Calculated properties

compound & case & theory & remark & result \\
\hline
reaction MoHCp2* → MoCp2* + H* on Mo(321) & - & RPBE//rev-vdW-DF2 & - & E$_{TS}$ − E$_{IS}$, with the adsorbed reactant as initial state 0.03 eV \\
monoclinic hafnium oxide & Au$_{Hf}$ center, charge 0, spin 1/2, about C1 symmetry, nucleus: O with 3 Hf at 2.07 to 2.15 Å, 2.7 Å from the atom with the most spin & hybrid DFT (HSE06) & this charge is never the stable one & net p-electron spin within the atom's projector augmented-wave sphere 0.018 electrons \\
amorphous oxide of In and Ga in the atomic ratio 1:1 & nearest metal to an H on metal at interstitial H (charge -1) & LAK ΔSCF on r2SCAN geometries & not checked against measurements; a learned potential made the glass; without the cell's charged background, about 0.2 eV higher per unit of positive charge; some sites include a lasting rearrangement of the glass; most sites probably have a lower form & In 3d BE shift vs. the defect-free film's In mean (lowest of 6 In sites) -0.80 eV; shift in In 3d core-electron binding energy (ΔCEBE) from the In average of the film without defects, maximum of 6 indium sites 0.15 eV \\
β-silicon nitride & V$_{N}$–V$_{Si}$ pair, charge 0, spin 1/2, on the N site with 3 Si at a mean 1.73 Å, about Cs symmetry, nucleus: Si with 4 N at 1.70 to 1.77 Å, 3.41 Å from the atom with the most spin, mean of 2 alike & hybrid DFT (HSE06) & - & Voronoi spin population of the atom 0.000 electrons \\
a-InGaZnO$_4$ (cooled at 3 K/ps) with interstitial H & mean over sites & DFT (r2SCAN) & a learned potential made the glass; not checked against measurements; some of its traps are shallow in r2SCAN, and may ionise in a larger cell & total energy of the O–H configuration with two electrons trapped nearby minus that of the hydride, both at charge -1 -0.24 eV \\
α-alumina & H$_{i}$ center, in the lowest form on its migration path & DFT (r2SCAN) & not checked against measurements & lowest principal value of the force dipole tensor at defect charge q = -1, Fermi level at the top of the valence band (positive when it dilates the crystal) -6.5 eV; intermediate principal component of the defect elastic dipole in charge state -1, Fermi energy at the valence-band maximum, positive for a defect that expands the host 16.6 eV; largest principal elastic dipole component, q = -1, Fermi level referenced to and set at the VBM (positive sign for lattice dilation) 16.6 eV \\
α-cristobalite SiO2(101) with 4.9 single silanols per nm² & Al atom (bonded to 3 O, and to O of the surface) of intact adsorbed Al(OiPr)3, coverage 0.61 per nm² & r2SCAN+rVV10 & - & minimum bond distance r$_{min}$(Al–O) 1.70 angstrom; longest Al–O bond length 1.74 angstrom; bond length between adsorbate Al and surface O 1.92 angstrom; perpendicular height above the outermost heavy atom of the adsorbate-free substrate 1.6 angstrom \\
H at the Σ7 [0001] symmetric tilt grain boundary with (21$\bar{3}$0) boundary plane in hcp Ru & interstitial, 3.28 solute atoms per nm² & LAK + Landauer transport & the same calculation in r2SCAN missed its lab check on pure metals' clean boundaries & added area-specific resistance vs. the undoped boundary 0.015 fΩ m²; resistance-area product 0.595 fΩ m²; mean electron reflection probability 46.6 %; Landauer G/A 0.7830 ×10¹⁵ S/m² \\
amorphous In-Ga-Zn-O (In:Ga:Zn = 1:1:2) & Zn atom (bonded to 4 O; 2.36 Å from the defect) at interstitial H (charge +1; as a hydroxyl; nearest metals Ga at 2.3 Å, Zn at 2.4 Å, Zn at 2.5 Å, Zn at 2.6 Å and In at 3.1 Å) & DFT (r2SCAN) & such values missed their lab check; a learned potential made the glass & zinc-67 quadrupolar coupling C_Q -16.7 MHz; EFG tensor asymmetry 0.36 \\
freestanding ZrO$_2$ membrane with (001) faces and 4 cation layers, derived from the polar oIII polymorph (Pca2_1) & polar axis c, with 2 H2O taken up on each face and 1 × (H⁺ taken off on the positive face and H⁺ added on the negative face) per 27 Å² cell & HSE06 on r2SCAN+rVV10 geometries & not checked against measurements; sensitive to the arrangement of H; the k-mesh can miss a band edge & ionisation energy of the positively polarised face 6.80 eV; E$_{vac}$ − E$_{VBM}$ at the negative polar surface 6.34 eV; electron affinity (positive polarization face) 1.28 eV; electron affinity of the negative polar surface 0.81 eV; calculated band-gap energy (counting any surface states) 5.52 eV \\
reaction TiBr4(g) + 3/2 SiH3Cl(g) → TiSi(s) + 1/2 SiHCl3(g) + 4 HBr(g) & - & r2SCAN+rVV10//rev-vdW-DF2 & this method missed its lab check, putting depositions too far uphill & reaction energy without zero-point or thermal corrections 3.25 eV; free energy change of the reaction at 200 °C, 1 bar of each gas 2.06 eV; free energy change of the reaction at 300 °C, 1 bar of each gas 1.83 eV; free energy change of the reaction at 400 °C, 1 bar of each gas 1.60 eV \\
amorphous oxide of In and Ga in the atomic ratio 3:1 & In atom (bonded to 4 O and 1 H; to 5 O without the defect; 2.03 Å from the defect) at an O vacancy holding one H (charge -1; as H on metal; the missing O was bonded to 4 In; nearest metals Ga at 1.6 Å, In at 2.2 Å, In at 2.3 Å, In at 2.6 Å and In at 3.7 Å) & DFT (r2SCAN) & not checked against measurements; a learned potential made the glass; it may ionize in a larger cell; metals trap two of the electrons, and in HSE06 such forms are almost never as stable as charge +1; without the cell's charged background, about 0.2 eV higher per unit of positive charge; with the core hole its sign may differ & In 1s BE shift (initial state only) vs. mean In BE of the defect-free film 0.53 eV; initial-state In 1s core-level shift (CLS) from the same atom's binding energy in the pristine structure 0.29 eV \\